Within r2SCAN+rVV10, the etch step (*Si)2(*SiH)SiF + F2(g) → (*Si)(*SiH)SiF2 + *SiF (F2 breaking the Si-Si back bond) on Si(100)-(2×1), with one H on each dimer atom (1.18 nm² cell) is found to have a length of the new Si-F bond in the product (shorter of two) of 1.59 Å and a length of the new Si-F bond in the product (longer of two) of 1.63 Å. Within r2SCAN+rVV10, the etch step (*O)3SiH + HF(g) → (*O)2SiHF + *OH (HF breaking the Si-O back bond) on α-cristobalite SiO2(101) with 4.9 Si-H per nm² (supercell cross-section 1.63 nm²) is found to have a length of the new Si-F bond in the product of 1.59 Å and a length of the new O-H bond in the product of 0.96 Å. Within r2SCAN+rVV10, the etch step (*Ge)2(*GeH)Si(OH) + HF(g) + H2O(g) → (*Ge)2(*GeH)SiF + H2O(g) + H2O(g) (HF replacing OH, with H2O as the proton's relay) on (100) surface of Si0.5Ge0.5 whose dimers each carry OH on silicon and H on germanium, on alternate sides of the row (at the Si atom initially bonded to one O (1.66 Å) and three Ge (2.39, 2.39, 2.46 Å), 1.66 Å bond cleaved, 1.22 nm² surface cell) (remark: one random arrangement of the alloy) is found to have a length of the new Si-F bond in the product of 1.61 Å.